1. Li2VO6P (Pna21, No. 33): r2SCAN elastic stiffness constant C11 105 GPa, elastic stiffness constant C12 24.2 GPa, elastic stiffness constant C13 48.4 GPa, elastic stiffness constant C22 158 GPa, elastic stiffness constant C23 34.2 GPa, elastic stiffness constant C33 154 GPa
2. TaMgLaCaO6 (Pc, No. 7): r2SCAN elastic stiffness constant C46 2.6 GPa
3. Al4SiC4 (P63mc, No. 186): r2SCAN elastic stiffness constant C11 382 GPa, elastic stiffness constant C12 120 GPa, elastic stiffness constant C13 53.7 GPa, elastic stiffness constant C33 404 GPa, elastic stiffness constant C44 121 GPa
4. PdSi3P4 (I-42m): r2SCAN elastic stiffness constant C11 162 GPa, elastic stiffness constant C12 81.7 GPa, elastic stiffness constant C13 84.2 GPa, elastic stiffness constant C33 170 GPa, elastic stiffness constant C44 72.6 GPa, elastic stiffness constant C66 71.4 GPa